Calculated properties

- uncovered TiN(100), band of the antisymmetric Si-C stretch of CH3 bonded to Si (mixed with the rock of CH3 bonded to Si; the lower in wavenumber of 2 such; 2 modes per cell) at the reacting site after the step SiMe3Cl → SiMe3* + Cl*, 1.2 nm² supercell: rev-vdW-DF2 (remark: not checked against measurements; the product may have lower forms) infrared intensity per cell for polarization perpendicular to the surface 0.0 km/mol